Simulation summary

tetragonal BaSrW2O6 (space group P4/mmm) | r²SCAN | density of states within about 0.4 eV of the Fermi energy: 0.329 states/eV per atom
SnSSe, sheet, parallel bilayer, Se-on-Sn stacking | r2SCAN+D3(BJ) (remark: doubtful) | E_vac − E_CBM: 5.7 eV